Computed values

Formula  Symmetry  Method  Result
YbNiB₄  Pbam  r2SCAN  magnitude of the spin contribution to the ytterbium magnetic moment in the presence of SOC 0.17 μ_B
K3Pu(PO4)2  P21/m  r2SCAN  magnitude of the spin contribution to the plutonium magnetic moment in the presence of SOC 4.30 μ_B; total spin magnetization with SOC 4.86 μB per formula unit
MnSn2S4  Imma  r2SCAN  magnitude of the spin contribution to the manganese magnetic moment in the presence of SOC 4.10 μ_B; total spin magnetization with SOC 4.18 μB per formula unit
V₂CoIr₂CuAl₂  P-4m2  r2SCAN  magnitude of the spin contribution to the vanadium magnetic moment in the presence of SOC 0.38 μ_B; magnitude of the spin contribution to the cobalt magnetic moment in the presence of SOC 1.67 μ_B; total spin magnetization with SOC 2.33 μB per formula unit
BaSrMgTaO₆  F-43m  r2SCAN  magnitude of the spin contribution to the oxygen magnetic moment in the presence of SOC 0.17 μ_B; total spin magnetization with SOC 1.00 μB per formula unit
Tl2MnZr2S6  C2/m  r2SCAN+rVV10  magnitude of the spin contribution to the manganese magnetic moment in the presence of SOC 4.32 μ_B
V₂CSb  P6₃/mmc  r2SCAN  magnitude of the spin contribution to the vanadium magnetic moment in the presence of SOC 0.71 μ_B
Fe4Ir2InSi  P-4m2  r2SCAN  magnitude of the spin contribution to the iridium magnetic moment in the presence of SOC 0.37 μ_B; total spin magnetization with SOC 11.46 μB per formula unit
Pb₂OsO₅(OH)  Cm  r2SCAN  magnitude of the spin contribution to the osmium magnetic moment in the presence of SOC 0.26 μ_B
NiPd₅Pt₆  Immm  r2SCAN  magnitude of the spin contribution to the nickel magnetic moment in the presence of SOC 1.16 μ_B; magnitude of the spin contribution to the palladium magnetic moment in the presence of SOC 0.15 μ_B; magnitude of the spin contribution to the platinum magnetic moment in the presence of SOC 0.21 μ_B; total spin magnetization with SOC 3.04 μB per formula unit
SrCu(TeO₃)₂  C2/c  r2SCAN  magnitude of the spin contribution to the copper magnetic moment in the presence of SOC 0.65 μ_B
BaPdCm₂O₅  P4/mbm  r2SCAN  size of the spin moment μS per curium atom with spin-orbit interaction included 6.13 μ_B
Pu2Br2F3  C2/m  r2SCAN+U  magnitude of the spin contribution to the plutonium magnetic moment in the presence of SOC 4.63 μ_B
CeIr₂P₂  P4/nmm  r2SCAN  magnitude of the spin contribution to the cerium magnetic moment in the presence of SOC 0.65 μ_B
GdCuSnSe₃  Cmcm  r2SCAN  magnitude of the spin contribution to the gadolinium magnetic moment in the presence of SOC 6.96 μ_B
Mn₂UPuO₈  Cmmm  r2SCAN+U  magnitude of the spin contribution to the manganese magnetic moment in the presence of SOC 3.71 μ_B; magnitude of the spin contribution to the uranium magnetic moment in the presence of SOC 0.19 μ_B; magnitude of the spin contribution to the plutonium magnetic moment in the presence of SOC 2.74 μ_B; total spin magnetization with SOC 11.85 μB per formula unit